First-principles data

dissociative ionization of gaseous YO(OH) by electron impact to give YO + OH⁺ + 2 e⁻ was studied in ωB97M-V//ωB97X-D3(BJ) (remark: not checked against measurements), where its thermochemical onset at 0 K equals 17.64 eV.
dissociative electron ionisation of an isolated ReF4 molecule into ReF3⁺, atomic fluorine and 2 outgoing electrons was studied in B2GP-PLYP-D3(BJ)//ωB97X-D3(BJ) (remark: not checked against measurements), where its thermochemical onset at 0 K equals 13.53 eV.
Within r2SCAN-D4//ωB97X-D3(BJ), the gas-phase dissociative electron attachment e⁻ + Si2Cl6 → Si(SiCl3)Cl2 + Cl⁻ (remark: not checked against measurements) is found to have a thermochemical onset at 0 K of 0.91 eV.
Within ωB97M-V//ωB97X-D3(BJ), the gas-phase dissociative electron attachment e⁻ + GaBr3(NCMe) → GaBr2(NCMe)⁻ (as loosely held pieces) + Br (NCMe: acetonitrile) (remark: not checked against measurements) is found to have a thermochemical onset at 0 K of 0.54 eV.
H atom elimination from ZrHCl3 upon gas-phase electron capture to leave the ZrCl3⁻ anion was studied in CCSD(T)//ωB97X-D3(BJ) (remark: not checked against measurements; a ground state's spin is unsure), where its thermochemical onset at 0 K equals 1.48 eV.
the gas-phase DEA channel W(NH2)3 + e⁻ → W(NH2)2 + NH2⁻ was studied in ωB97M-V//ωB97X-D3(BJ) (remark: not checked against measurements; a ground state's spin is unsure), where its thermochemical onset at 0 K equals 3.51 eV.
Within CCSD(T)//ωB97X-D3(BJ), the gas-phase dissociative ionization e⁻ + CClBrI → CBrI⁺ + Cl + 2 e⁻ (remark: not checked against measurements) is found to have a thermochemical onset at 0 K of 11.39 eV.
Within r2SCAN-D4//ωB97X-D3(BJ), the gas-phase dissociative electron attachment e⁻ + Me2O → OCH3⁻ + CH3 (parent molecule: dimethyl ether) (remark: not checked against measurements) is found to have a thermochemical onset at 0 K of 1.75 eV.
the gas-phase ion-pair formation e⁻ + Nb(OEt) → Nb⁺ + OEt⁻ + e⁻ was studied in ωB97M-V//ωB97X-D3(BJ) (remark: not checked against measurements; an atom's spin-orbit lowering may be too small), where its thermochemical onset at 0 K equals 9.16 eV.
Within r2SCAN-D4//ωB97X-D3(BJ), the process HfH2F2(g) + e⁻ → HfH2F(g) + F⁺(g) + 2e⁻ (remark: not checked against measurements; a structure keeps a stray imaginary mode) is found to have a thermochemical onset at 0 K of 24.77 eV.
the gas-phase dissociative ionization e⁻ + VO(OMe)2 → V(OMe)2 + O⁺ + 2 e⁻ was studied in B2GP-PLYP-D3(BJ)//ωB97X-D3(BJ) (remark: not checked against measurements), where its thermochemical onset at 0 K equals 19.93 eV.
Within B2GP-PLYP-D3(BJ)//ωB97X-D3(BJ), the gas-phase ion-pair formation e⁻ + NiCpF → NiF⁻ + Cp⁺ + e⁻ (remark: not checked against measurements; a ground state's spin is unsure) is found to have a thermochemical onset at 0 K of 10.42 eV.
the gas-phase dissociative electron attachment e⁻ + Se(NMe2)2 → Se(NMe2) + NMe2⁻ was studied in CCSD(T)//ωB97X-D3(BJ) (remark: not checked against measurements), where its thermochemical onset at 0 K equals 1.39 eV.
Within ωB97M-V//ωB97X-D3(BJ), the gas-phase dissociative electron attachment e⁻ + PBr2 → PBr⁻ + Br (remark: not checked against measurements) is found to have a thermochemical onset at 0 K of 1.36 eV.
Within PBE0-D3(BJ)//ωB97X-D3(BJ), the gas-phase dissociative ionization e⁻ + TiPhCl3 → TiCl3 + Ph⁺ + 2 e⁻ (remark: not checked against measurements) is found to have a thermochemical onset at 0 K of 10.82 eV.
the process WClBr3(g) + e⁻ → WBr3(g) + Cl⁺(g) + 2e⁻ was studied in PBE0-D3(BJ)//ωB97X-D3(BJ) (remark: not checked against measurements), where its thermochemical onset at 0 K equals 16.88 eV.